Calculated properties

NiF₂ in its bulk form [P42/mnm], etch reaction NiF2(s) + TMEDA(g) → NiF2(TMEDA)(g) (TMEDA = tetramethylethylenediamine)
functional: HSE06-D3(BJ)//r²SCAN+rVV10
remark: only r2SCAN+rVV10 has a lab check's verdict; another spin state is close in energy
overall reaction energy per atom removed: 1.08 eV

CF2O adsorbed on Rh(100)
functional: rev-vdW-DF2
remark: some starts fell apart, so it may be short-lived
ΔE_ZPE,ads: -0.02 eV
sum of net atomic Bader charges over the adsorbate: -0.73 e
Δφ on adsorption at 1.16 nm² per adsorbate: 0.34 eV
upper end of the adsorbate's harmonic vibrational spectrum: 1010 1/cm

hydroxylated α-cristobalite SiO₂(101) with 4.9 single silanols per nm², etch step (*O)3Si(OH) + HF(g) + NH3(g) → (*O)2SiF(OH) + *OH + NH3(g) (HF breaking the Si-O back bond, with NH3 as the proton's relay), 1.63 nm² cell
functional: r²SCAN+rVV10
zero-point vibrational energy correction to the overall reaction energy, separated reactants to separated products: 0.12 eV

SiHI₂ adsorbed on Si-terminated TaSi₂(101̄2) precovered with 15.7 F per nm², 1.53 nm² cell
functional: rev-vdW-DF2
remark: the surface itself rearranges; the layer rearranges into a lower form than its reference; the layer has a lower arrangement that the search missed; the search may have missed a lower arrangement of the layer; may include a further rebuilding of the surface
sum of net atomic Bader charges over the adsorbate: 0.24 e
ΔΦ_ads: -0.25 eV
upper end of the adsorbate's harmonic vibrational spectrum: 2202 1/cm

the gas-phase reaction RuO4 + SiCl(OSiH3)3 → RuO3(OSi(OSiH3)3)Cl, second reactant: a molecular model of a chloride; surface modeled: silica
functional: transition-state theory with Eckart tunneling on ωB97M-V//ωB97X-D3(BJ)
remark: not checked against measurements
common logarithm of the high-pressure limiting rate coefficient in cm³ molecule⁻¹ s⁻¹ at 100 °C: -34.4
common logarithm of the high-pressure limiting rate coefficient in cm³ molecule⁻¹ s⁻¹ at 200 °C: -30.4
common logarithm of the high-pressure limiting rate coefficient in cm³ molecule⁻¹ s⁻¹ at 300 °C: -27.7
common logarithm of the high-pressure limiting rate coefficient in cm³ molecule⁻¹ s⁻¹ at 400 °C: -25.8

the first transition state in the aqueous cleavage of the Si-N bond of SiF3-NHSi(NH2)3 (a cluster model of silicon nitride) by water (helped by H3PO4), 3 further explicit waters, etchant at 1 mol/L, associative path; at this point: Si-O forms
functional: B3LYP-D4/C-PCM
Si–N distance to the leaving group: 1.674 Å
absolute value of the imaginary frequency: 80 1/cm
interatomic distance r(Si-O) for the developing bond: 3.153 Å
angle between the forming bond and the leaving-group bond: 83 degrees

wurtzite GaN [P6₃mc], Fe–vacancy defect pair (Fe_Ga–V_N), net spin 4 μB at charge +2 and 5 μB at charge +1
functional: DD-r²SCAN
remark: from an extrapolated curve; such barriers missed their lab check, and real ones can be far lower
height of the crossing point above the initial-state minimum in the configuration coordinate diagram, hole capture at q = +1: 0.00 eV

a-In–Ga–Zn–O with cation ratio In:Ga:Zn = 3:2:1, O atom (neighbours Ga at 1.97 Å (which has 4 O), Zn at 1.99 Å (4 O), In at 2.18 Å (5 O), In at 2.22 Å (6 O); 2.63 Å from the defect) at an O vacancy holding one H (charge +1; as H on metal; the missing O was bonded to 1 In, 1 Ga and 1 Zn; nearest metals Ga at 1.7 Å, In at 2.0 Å, Zn at 3.2 Å, Ga at 3.2 Å and In at 3.7 Å)
functional: LAK ΔSCF on r²SCAN geometries
remark: not checked against measurements; a learned potential made the glass; includes a lasting rearrangement of the glass; without the cell's charged background, about 0.2 eV higher per unit of positive charge
ΔEB(O 1s) with respect to the pristine-film O average: 0.40 eV

substitutional Pd on the Ti site 4.5 Å below the Si-terminated C49-TiSi₂(021) surface, axes a < c < b
functional: BEEF-vdW on rescaled rev-vdW-DF2 geometries
remark: the same calculation in rev-vdW-DF2 missed its lab check on pure metals; the real surface would probably be partly covered by its own adatoms
Pd_Ti defect formation energy with chemical potentials from solid Pd and solid Ti: 2.54 eV

bare Ti(0001), surface Ti atom (bonded to 10 Ti, and to Si of the adsorbate; 0.3 Å below the adsorbate-free surface's top heavy atom) beside the adsorbed product of the step SiH4 → SiH3* + H*, coverage 0.84 per nm²
functional: r²SCAN on r²SCAN+rVV10 geometries
remark: the product may have lower forms
net Bader charge of the titanium atom in the ground state: 0.08 e
Q_Bader of Ti (final state, incl. core-hole charge): -0.59 e

the reaction SiH3N(CH3)2* → N(CH3)2* + SiH3* on Ni-terminated δ-Ni2Si(100) (axes b < a < c) precovered with 2.9 CH2CHCH2 per nm², 1.05 nm² cell
functional: harmonic transition-state theory on optB88-vdW//rev-vdW-DF2
remark: the same calculation in rev-vdW-DF2 missed its lab check on clean surfaces' barriers; the barrier may be too high, as the path starts above the reactants' lowest state; the layer rearranges into a higher form than its reference, and a lower one may exist; may be too fast, as any rise to the separated fragments isn't counted
log10 of the reactive sticking coefficient at 300 °C, neglecting site blocking by the layer: -4.3

C2H5 adsorbed on Mo(110) precovered with 1.1 PhMe per nm², 1.75 nm² cell
functional: rev-vdW-DF2
remark: this method missed its lab check on clean surfaces
formation energy with CH₄(g) and H₂(g) as reference states: 0.50 eV